{"compound": "baddeleyite-type hafnium oxide", "system": "nearest-neighbor Ba_Hf–V_O pair, charge -3, spin 1/2, on the O site with 3 Hf at a mean 2.08 Å, about C1 symmetry, nucleus: O with 4 Hf at 2.11 to 2.41 Å, 2.41 Å from the atom with the most spin", "method": "HSE06", "smallest-magnitude principal value of the ¹⁷O hyperfine tensor [MHz]": -6.00, "¹⁷O A-tensor eigenvalue of intermediate magnitude [MHz]": -6.40, "¹⁷O principal hyperfine coupling constant (largest in magnitude) [MHz]": -9.68, "core-polarization contribution to the ¹⁷O isotropic hyperfine coupling constant [MHz]": 0.70}